DFT results

In3GaO6 (Cmc21) was studied in DFT (r2SCAN) (remark: has imaginary modes; without LO-TO splitting), where its highest Γ-point phonon frequency equals 692 cm⁻¹.
Within r2SCAN+U, Zn2CrV3O8 (R-3) (remark: without LO-TO splitting) is found to have a highest Γ-point phonon frequency of 682 cm⁻¹.
Within r2SCAN+U, SrFeSbO5 (C2/c) (remark: without LO-TO splitting) is found to have a highest Γ-point phonon frequency of 814 cm⁻¹.
BaY2O4 (Cmcm) was studied in DFT (r2SCAN) (remark: without LO-TO splitting), where its highest Γ-point phonon frequency equals 583 cm⁻¹.